Task: estimate the r²SCAN+rVV10 shifted to the HSE06 gap result for KNa2CeCl8 (space group P2/m).
Answer: static refractive index n(0) 2.11, ε_inf 4.46, long-wavelength birefringence 0.981, birefringence value (Δn) at λ = 589 nm 0.475, photon energy at which the direct absorption coefficient reaches 1 μm⁻¹ 1.82 eV and theoretical E_onset − Eg 0.00 eV

Q: What does r2SCAN meta-GGA give for RhLaCa2Ba (space group P4/mmm)?
A: The real part of the dielectric function at 633 nm is -1.5 and the imaginary permittivity ε″ at 633 nm is 13.